Calculated properties

crystal  space group  method  splitting of the top two valence bands [eV]
Bi$_{4}$PdO$_{7}$  C2/m  r²SCAN  0.22
WMo$_{3}$Se$_{4}$S$_{4}$  P$\bar{6}$m2  r2SCAN+rVV10  0.08
Pr$_{2}$H$_{2}$Br$_{3}$Cl  P3m1  r2SCAN+rVV10  0.20
La$_{3}$SbO$_{7}$  P$\bar{1}$  r²SCAN  0.01
Se$_{3}$S$_{2}$  Cc  r2SCAN+rVV10  0.02
Cs$_{3}$Dy$_{3}$ZrS$_{8}$  R$\bar{3}$m  r2SCAN+rVV10  0.00
La2GaN3  C2/c  r²SCAN  0.03
Na$_{3}$Y$_{2}$ScTe$_{6}$  C2/m  r2SCAN+rVV10  0.00
LaGaZrO$_{5}$  C2/c  r²SCAN  0.00
Tb$_{2}$S$_{3}$  Pnma  r²SCAN  0.00
Ta4Co5Sb5  I-4  r²SCAN  0.01
RbBiF$_{4}$  Pmmn  r²SCAN  0.00